Computed values

- gas-phase reaction Mo(OEt)6 → MoH(OEt)5 + MeCHO: ωB97M-V//PBE0-D3(BJ) (remark: not checked against measurements) enthalpy of activation, ΔH‡, at T = 298 K for one step 178.6 kJ mol⁻¹, Δ‡G (one step, 298 K, 1 bar) 179 kJ mol⁻¹, Δ‡G (one step, 500 K, 1 bar) 179 kJ mol⁻¹, Δ‡G (one step, 700 K, 1 bar) 178 kJ mol⁻¹
- the gas-phase protolysis SiH2Cl2 + (CH3)2NNH2 → SiH2ClNHN(CH3)2 + HCl: CCSD(T)//ωB97X-D3(BJ) (remark: the same calculation in ωB97M-V missed its lab check on activation energies) enthalpy of the singlet transition state relative to the separated reactants at 298 K 32.7 kJ mol⁻¹
- gas-phase protolysis TiCpCl3 + HCOOH → Ti(HCOO)CpCl2 + HCl: PBE0-D3(BJ)//ωB97X-D3(BJ) (remark: the same calculation in ωB97M-V missed its lab check on activation energies; the saddle lies below the separated products) enthalpy of the singlet transition state relative to the separated reactants at 298 K 22.1 kJ mol⁻¹
- gas-phase reaction of Pt(CH₃)₂(CO) with HCl giving the oxidative-addition product PtH(CH₃)₂Cl(CO): r2SCAN-D4//ωB97X-D3(BJ) (remark: the same calculation in ωB97M-V missed its lab check on activation energies) enthalpy of the singlet transition state relative to the separated reactants at 298 K -21.2 kJ mol⁻¹
- the gas-phase ligand exchange Si(OCH3)4 + Si2H6 → SiH(OCH3)3 + CH3OSiH2SiH3: PBE0-D3(BJ)//ωB97X-D3(BJ) (remark: not checked against measurements) enthalpy of the singlet transition state relative to the separated reactants at 298 K 99.7 kJ mol⁻¹
- the gas-phase reaction Ru(EtCp)(dmpd) + H2O → Ru(EtCp)(OH) + Hdmpd, dmpd: 2,4-dimethylpentadienyl: r2SCAN-D4//PBE0-D3(BJ) (remark: not checked against measurements; the saddle lies below the separated products; the barrier from the reactants' complex may be much higher) HTS − ΣH(separated reactants) at 298 K, one step 57.1 kJ mol⁻¹
- the gas-phase reaction SiH3OCH(CH2N(CH3)2)(CH3) → Hdmap + SiH2, Hdmap: 1-dimethylamino-2-propanol: PBE0-D3(BJ) (remark: the same calculation in ωB97M-V missed its lab check on main-group barriers; the saddle lies below the separated products) ΔH‡ at 298 K for one step 251.4 kJ mol⁻¹, S(TS) − S(reactants) at 298 K and 1 bar, single step -17 J/(mol K)
- the gas-phase reaction Zr(N(CH3)2)3Cp → ZrH(N(CH3)2)2Cp + CH3NCH2: r2SCAN-D4//PBE0-D3(BJ) (remark: the same calculation in ωB97M-V missed its lab check on main-group barriers; the saddle lies below the separated products) ΔH‡ at 298 K for one step 180.2 kJ mol⁻¹
- gas-phase reaction Te(tBu)2 + HF → Te(tBu)F + isobutane: CCSD(T)//PBE0-D3(BJ) (remark: not checked against measurements; the barrier from the reactants' complex may be much higher) HTS − ΣH(separated reactants) at 298 K, one step 213.0 kJ mol⁻¹
- gas-phase reaction Ga(NEt2)3 → Ga(NHEt)(NEt2)2 + C2H4: r2SCAN-D4//PBE0-D3(BJ) (remark: not checked against measurements) enthalpy of activation, ΔH‡, at T = 298 K for one step 254.9 kJ mol⁻¹
- gas-phase abstraction Ru(chd)(CO)3 + OH → Ru(cyclo[CH2CHCHCHCHCH])(CO)3 + H2O, chd: 1,3-cyclohexadiene: PW6B95-D3(BJ)//ωB97X-D3(BJ) (remark: the same calculation in ωB97M-V missed its lab check on activation energies) activation enthalpy ΔH‡ at 298 K for the doublet pathway from isolated reactants -17.7 kJ mol⁻¹
- the gas-phase reaction Nb(NMe2)5 → NbH(NMe2)4 + MeN=CH2: CCSD(T)//PBE0-D3(BJ) (remark: not checked against measurements; the saddle lies below the separated products) enthalpy of activation, ΔH‡, at T = 298 K for one step 146.4 kJ mol⁻¹
- gas-phase abstraction Ir(EtCp)(cod) + CH3 → Ir(cyclo[C(CH2CH2)CHCHCHCH])(cod) + CH4, cod: 1,5-cyclooctadiene: PW6B95-D3(BJ)//ωB97X-D3(BJ) (remark: the same calculation in ωB97M-V missed its lab check on activation energies) activation enthalpy ΔH‡ at 298 K for the doublet pathway from isolated reactants 43.5 kJ mol⁻¹
- gas-phase reaction Mo(NMe2)6 + NH3 → Mo(NH2)(NMe2)5 + HNMe2: r2SCAN-D4//PBE0-D3(BJ) (remark: not checked against measurements; the barrier from the reactants' complex may be much higher) HTS − ΣH(separated reactants) at 298 K, one step 245.5 kJ mol⁻¹
- gas-phase reaction WOBr4 + H2 → W(O)HBr3 + HBr: ωB97M(2)//PBE0-D3(BJ) (remark: not checked against measurements) HTS − ΣH(separated reactants) at 298 K, one step 108.1 kJ mol⁻¹
- the gas-phase reaction Bi(NEtMe)3 + H2O → Bi(NEtMe)2(OH) + HNEtMe: ωB97M-V//PBE0-D3(BJ) (remark: not checked against measurements; the barrier from the reactants' complex may be much higher) HTS − ΣH(separated reactants) at 298 K, one step 1.8 kJ mol⁻¹, Δ‡G (one step, 298 K, 1 bar, from separated reactants) 48 kJ mol⁻¹, Δ‡G (one step, 500 K, 1 bar, from separated reactants) 80 kJ mol⁻¹, Δ‡G (one step, 700 K, 1 bar, from separated reactants) 111 kJ mol⁻¹
- gas-phase protolysis CoCp(CO)2 + HCOOH → Co(HCOO)(CO)2 + CpH: PBE0-D3(BJ)//ωB97X-D3(BJ) (remark: the same calculation in ωB97M-V missed its lab check on activation energies; the saddle lies below the separated products) 298 K activation enthalpy for the triplet channel measured from the separated-reactant asymptote 54.1 kJ mol⁻¹
- abstraction reaction MoCl₄ + SiH₃ → MoCl₃ + SiH₃Cl in the gas phase: CCSD(T)//ωB97X-D3(BJ) (remark: the same calculation in ωB97M-V missed its lab check on activation energies; its basis overbinds saddles with such heavy atoms, so the barrier is probably too low) activation enthalpy ΔH‡ at 298 K (quartet pathway, relative to isolated reactants) -42.2 kJ mol⁻¹
- gas-phase reaction BCl2(NEtMe) → BHCl2 + MeN=CHMe: ωB97M-V//PBE0-D3(BJ) (remark: not checked against measurements) enthalpy of activation, ΔH‡, at T = 298 K for one step 241.9 kJ mol⁻¹, Δ‡G (one step, 298 K, 1 bar) 244 kJ mol⁻¹, Δ‡G (one step, 500 K, 1 bar) 244 kJ mol⁻¹, Δ‡G (one step, 700 K, 1 bar) 245 kJ mol⁻¹
- gas-phase reaction InH2Ph → InH + C6H6: r2SCAN-D4//PBE0-D3(BJ) (remark: not checked against measurements) enthalpy of activation, ΔH‡, at T = 298 K for one step 205.6 kJ mol⁻¹
- insertion reaction WF₆ + SiCl₂ → W(SiCl₂F)F₅ in the gas phase: PW6B95-D3(BJ)//ωB97X-D3(BJ) (remark: the same calculation in ωB97M-V missed its lab check on activation energies) enthalpy of the singlet transition state relative to the separated reactants at 298 K 40.0 kJ mol⁻¹
- the gas-phase reaction AlH2(Me-amd) → AlH(CH3NC(CH2)NCH3) + H2, Me-amd: N,N'-dimethylacetamidinate: ωB97M-V//PBE0-D3(BJ) (remark: this method missed its lab check on main-group barriers) ΔH‡ at 298 K for one step 213.1 kJ mol⁻¹
- insertion reaction SiCl(CH₃)₃ + SiCl₂ → CH₃SiCl(CH₃)SiCl₂CH₃ in the gas phase: r2SCAN-D4//ωB97X-D3(BJ) (remark: the same calculation in ωB97M-V missed its lab check on activation energies) enthalpy of the singlet transition state relative to the separated reactants at 298 K 85.0 kJ mol⁻¹
- gas-phase reaction CH3C(O)OH + SiH(OSiH3)3 → H2 + Si(OSiH3)3(OC(O)(CH3)), second reactant: a molecular model of a hydride; surface modeled: silica: ωB97M-V//ωB97X-D3(BJ) (remark: not checked against measurements) enthalpy of the singlet transition state relative to the separated reactants at 298 K 76.0 kJ mol⁻¹